Computed values

| crystal | symmetry | theory | result |
|---|---|---|---|
| monoclinic LiAg₂PuO₄ | P2/m, #10 | r2SCAN meta-GGA | n-type DOS effective mass 8.0 mₑ; conduction band effective density of states Nc at 300 K 5.7e+20 cm^-3; energy difference from the first conduction band to the next with the same spin 0.35 eV; mh* 3.5 mₑ; hole DOS mass mdh 3.4 mₑ; effective density of states at the valence band edge at 300 K 1.6e+20 cm^-3 |
| RbO2H2F | P-421m | r2SCAN meta-GGA | n-type DOS effective mass 1.8 mₑ; conduction band effective density of states Nc at 300 K 6.2e+19 cm^-3; energy separation to the next conduction band 0.00 eV; mh* 14 mₑ; hole DOS mass mdh 17 mₑ; effective density of states at the valence band edge at 300 K 1.7e+21 cm^-3 |
| trigonal Ce₂AsON | P3m1, #156 | r2SCAN meta-GGA | n-type DOS effective mass 6.0 mₑ; conduction band effective density of states Nc at 300 K 3.7e+20 cm^-3; energy separation to the next conduction band 0.18 eV; mh* 2.0 mₑ; hole DOS mass mdh 5.0 mₑ; effective density of states at the valence band edge at 300 K 2.8e+20 cm^-3 |
| monoclinic KAgMnBr₄ | P2₁/m, #11 | r2SCAN+U+rVV10 | n-type DOS effective mass 0.37 mₑ; conduction band effective density of states Nc at 300 K 5.6e+18 cm^-3; energy difference from the first conduction band to the next with the same spin 0.59 eV; mh* 1.9 mₑ; hole DOS mass mdh 6.8 mₑ; effective density of states at the valence band edge at 300 K 4.4e+20 cm^-3 |